Simulation summary

With PET-OMat-S (machine-learned potential), we obtain for CdZnSeTe [P3m1] ((0001)-plane biaxial strain: +0.5%) a cell volume per atom of 30 Å^3/atom.
With revPBE+D3(BJ), we obtain for KNaZn2F6 [Fm-3m] (uniaxial [001] strain of +3%) (remark: doubtful) a hole effective mass mh* harmonically averaged over directions of 1.132 m0.
When FePd (CuAuI type, P4/mmm) at ambient pressure is measured, the ordered moment is 2.85 μB (for Fe). Calculations on FePd [R-3m] (at 1.5 GPa) with AM05 yield a near-Fermi-level density of states (DOS, window half-width ≈ 0.2 eV) of 0.855 states/eV per atom, an average vF of 3.858 10⁵ m/s, a DOS spin polarization near EF of -67.19 %, a largest atomic spin magnetic moment of 2.836 μ_B and a ΔH relative to the CsCl structure type of -74.35 meV atom⁻¹.
Calculations on BaCa2F6 [P-3m1] ((0001)-plane biaxial strain: -1.6%) with DFT-PBEsol yield a unit-cell edge length a of 3.978 Å, a lattice parameter c of 19.90 Å, a crystal density of 4.037 g cm⁻³, an average nearest-neighbor distance of 2.374 Å, a shortest F nearest-neighbour distance of 2.299 Å and a distance from fluorine to the furthest atom in its first coordination sphere of 3.204 Å.